Calculated properties

1. C1 Ge1 Si1 Sn1 (space group I212121): r²SCAN m_e* 0.36 m_e
2. rhombohedral erbium oxyfluoride, +2% (0001) biaxial strain: LDA net magnetization 1.00 Bohr magnetons per atom
3. Mn1 Mo2 (space group I4/mmm): HSE06 (remark: not the ground state; doubtful: it includes the strain energy of another functional's geometry) formation energy from the elements 0.35 eV per atom
4. Br4 Hg1 Pb1 Tl2 (space group C2/m), -0.5% (100) biaxial strain: MVS calculated E_gap 1.65 eV
5. Ir2Co3Rh (space group Pmm2): r²SCAN calculated E_gap 0.00 eV
6. Ca1 Ge1 Pd1 Si2 (space group I4mm), constrained to the CaPdGa2Ge lattice: r²SCAN average nearest-neighbor distance 2.627 Å, average distance from the Si site to its 8 nearest neighbors 2.719 Å
7. SrCaHf2O6 (space group I-42m): PBE0@PBE calculated E_gap 6.76 eV
8. As1 Mn1 O1 Rh1 (space group Pmmn), FM configuration: WC DOS within ~0.4 eV of E_F 0.488 states/eV per atom, largest local spin magnetic moment μ_spin 3.695 μB
9. B1 Cu1 Ge4 N4 (space group P-43m): PET-MAD-S 1.6+D3(BJ) (machine-learned potential) volume 26.1 A^3/atom
10. RuAl2 (space group Fm-3m): HSE12s volume 16.1 A^3/atom
11. Ge2 Si3 Sn1 (space group I-4m2): SevenNet-0 (machine-learned potential) formation energy from the elements 0.03 eV per atom
12. Se1 Te1 W1 (space group Cm): RPA@r2SCAN ΔE relative to the C2/m configuration 58.19 meV atom⁻¹